Compound & Space group & Theory & Remark & Enthalpy of mixing ΔH$_{mix}$ from the Cm end members Si$_{6}$CSn$_{5}$ and Si$_{6}$CGe$_{5}$ [meV atom⁻¹] \\
\hline
Si6CSn2Ge3 & Cm & PBEsol & doubtful: it includes the strain energy of another functional's geometry & 47.14 \\